Computed values

Compound, System, Functional, Remark, Result
solid Mg(C14H29N2Si)2 (C14H29N2Si has SMILES C[Si](C)(CN1CCCCC1)[N-]C1CCCCC1), "molecular crystal in the P2/c structure, primitive cell of 4 formula units", r2SCAN-D4//rev-vdW-DF2, the same calculation in rev-vdW-DF2 missed its lab check on differences between like compounds, E_sub (no ZPE or thermal corrections) 151.5 kJ/mol; ΔH_sub(298 K) estimated as ΔE_static − 2RT 146.6 kJ/mol; dispersion component (D4) of the static energy of sublimation 111.7 kJ/mol
solid W(iPr-amd)(C5Me5)(C3H9NSi) (C3H9NSi has SMILES C[Si](C)(C)[N-2]), "molecular crystal in the P21/c structure, primitive cell of 8 formula units", rev-vdW-DF2, this method missed its lab check on differences between like compounds; this functional's sublimation energies depend on the pseudopotentials, E_sub (no ZPE or thermal corrections) 139.7 kJ/mol; ΔH_sub(298 K) estimated as ΔE_static − 2RT 134.8 kJ/mol; negative of the intermolecular lattice energy 143.5 kJ/mol; energy of the gas-phase optimised molecule relative to the isolated molecule in its crystal conformation -3.8 kJ/mol